Calculated properties

crystal	symmetry	system	method	theoretical band gap [eV]
Al3 N4 Ti1	I4/mmm	(100) facet, 6.2 Å thin film	HSE03	0.00
Cu2 Mg1 Zn4	R3̄m	(101̄1) facet, 10.8 Å thin film	r2SCAN+rVV10	0.00